Calculated properties

Within r²SCAN, a Ga atom (with a share of the trapped electrons; neighbours O at 1.90, 1.92 and 1.96 Å; nearest metal In at 2.70 Å; 2.69 Å from the defect) at interstitial H (charge -1; as a hydroxyl; nearest metals Zn at 2.4 Å, Zn at 2.4 Å, Ga at 2.7 Å, In at 3.0 Å and Zn at 3.4 Å) in low-density amorphous InGaZnO$_{4}$ (5.24 g/cm³) (remark: such values missed their lab check; a learned potential made the glass; metals trap two of the electrons, and in HSE06 such forms are almost never as stable as charge +1; includes a lasting rearrangement of the glass) is found to have a quadrupole coupling C_Q of ⁷¹Ga of 17.6 MHz and a field-gradient asymmetry η of 0.75. A Ga atom (bonded to 4 O; 3.79 Å from the defect) at an O vacancy (charge +2; the missing O was bonded to 3 In and 1 Ga; nearest metals In at 2.2 Å, Ga at 2.3 Å, In at 2.5 Å, In at 2.6 Å and Ga at 3.8 Å) in amorphous indium-gallium oxide (1:1 In:Ga) was studied in LAK on r²SCAN geometries (remark: such values missed their lab check; a learned potential made the glass), where its quadrupole coupling C_Q of ⁷¹Ga equals -24.1 MHz. Within HSE06 on r²SCAN geometries, a Ga atom (bonded to 4 O at 1.77 to 1.88 Å) in amorphous In-Ga-Zn oxide (In:Ga:Zn = 5:1:3) (defect-free, quenched sample 2) (remark: such values missed their lab check; a learned potential made the glass; the sign means little, as η is near 1) is found to have a quadrupole coupling C_Q of ⁷¹Ga of -18.4 MHz. Within r²SCAN, a Ga atom (bonded to 4 O; 3.41 Å from the defect) at an O vacancy (charge 0; the missing O was bonded to 4 In; nearest metals In at 1.7 Å, In at 2.3 Å, In at 2.6 Å, In at 2.7 Å and Ga at 3.4 Å) in amorphous In-Ga-Zn-O (In:Ga:Zn = 10:1:1) (remark: such values missed their lab check; a learned potential made the glass; it may ionize in a larger cell) is found to have a quadrupole coupling C_Q of ⁷¹Ga of 10.0 MHz and a field-gradient asymmetry η of 0.87. A Ga atom (bonded to 4 O and 1 H; to 5 O without the defect; 1.73 Å from the defect) at an O vacancy holding two H (charge 0; as two H on metals; the missing O was bonded to 3 Ga; nearest metals Ga at 1.6 Å, Ga at 2.0 Å, Ga at 2.1 Å, Ga at 3.5 Å and Ga at 3.5 Å) in amorphous Ga-Zn oxide (Ga:Zn = 5:1) was studied in LAK on r²SCAN geometries (remark: such values missed their lab check; a learned potential made the glass), where its quadrupole coupling C_Q of ⁷¹Ga equals -10.6 MHz. Within HSE06 on r²SCAN geometries, a Ga atom (with a share of the trapped electrons; neighbours O at 1.87, 1.90 and 1.94 Å; nearest metal Ga at 2.38 Å; 2.24 Å from the defect) at interstitial H (charge -1; as a hydroxyl; nearest metals Ga at 2.2 Å, Ga at 2.4 Å, Zn at 2.4 Å, Zn at 2.6 Å and Zn at 2.7 Å) in amorphous gallium-zinc oxide (1:1 Ga:Zn) (remark: such values missed their lab check; a learned potential made the glass; metals trap two of the electrons, and in HSE06 such forms are almost never as stable as charge +1; includes a lasting rearrangement of the glass) is found to have a quadrupole coupling C_Q of ⁷¹Ga of -20.5 MHz and a field-gradient asymmetry η of 0.47. A Ga atom (bonded to 5 O; to 6 O without the defect; 3.57 Å from the defect) at interstitial H (charge -1; as H on metal; nearest metals Ga at 1.6 Å, Ga at 1.9 Å, Ga at 2.8 Å, Ga at 2.9 Å and Ga at 2.9 Å) in am-Ga$_{2}$O$_{3}$ was studied in r²SCAN (remark: such values missed their lab check; a learned potential made the glass; usually not the lowest form at this charge), where its quadrupole coupling C_Q of ⁷¹Ga equals -20.1 MHz and its field-gradient asymmetry η equals 0.26. A Ga atom (bonded to 4 O; 2.93 Å from the defect) at interstitial H (charge -1; as H on metal; nearest metals Ga at 1.6 Å, In at 2.1 Å, Ga at 2.9 Å, Ga at 3.3 Å and Ga at 3.7 Å) in amorphous In-Ga-Zn-O (In:Ga:Zn = 2:1:1) was studied in HSE06 on r²SCAN geometries (remark: such values missed their lab check; a learned potential made the glass; usually not the lowest form at this charge; includes a lasting rearrangement of the glass), where its quadrupole coupling C_Q of ⁷¹Ga equals -26.7 MHz. A Ga atom (bonded to 4 O at 1.82 to 1.87 Å) (the higher in coupling of 2 such) in amorphous In-Ga-Zn oxide (In:Ga:Zn = 1:1:2) (defect-free, quenched sample 6) was studied in HSE06 on r²SCAN geometries (remark: such values missed their lab check; a learned potential made the glass; the sign means little, as η is near 1), where its quadrupole coupling C_Q of ⁷¹Ga equals 15.1 MHz. Within r²SCAN, a Ga atom (bonded to 4 O; 3.95 Å from the defect) at an O vacancy holding two H (charge +2; as one H on metal and a hydroxyl; the missing O was bonded to 1 In, 1 Ga and 1 Zn; nearest metals Ga at 2.1 Å, Zn at 2.5 Å, In at 2.7 Å, Zn at 3.3 Å and Ga at 3.5 Å) in amorphous In-Ga-Zn-O (In:Ga:Zn = 1:3:6) (remark: such values missed their lab check; a learned potential made the glass) is found to have a quadrupole coupling C_Q of ⁷¹Ga of 22.3 MHz and a field-gradient asymmetry η of 0.89. A Ga atom (bonded to 5 O at 1.85 to 1.98 Å) in amorphous In-Ga-Zn-O (In:Ga:Zn = 3:2:1) (sample 1, generated by quenching, no defect introduced) was studied in r²SCAN with semicore states (remark: such values missed their lab check; a learned potential made the glass), where its quadrupole coupling C_Q of ⁷¹Ga equals -11.2 MHz. Within LAK on r²SCAN geometries, a Ga atom (bonded to 4 O; 2.71 Å from the defect) at an O vacancy holding two H (charge 0; as two H on metals; the missing O was bonded to 1 In, 1 Ga and 2 Zn; nearest metals Zn at 1.7 Å, Ga at 1.9 Å, Zn at 2.3 Å, In at 2.4 Å and Zn at 3.5 Å) in amorphous In-Ga-Zn oxide (In:Ga:Zn = 1:3:2) (remark: such values missed their lab check; a learned potential made the glass) is found to have a quadrupole coupling C_Q of ⁷¹Ga of -20.5 MHz.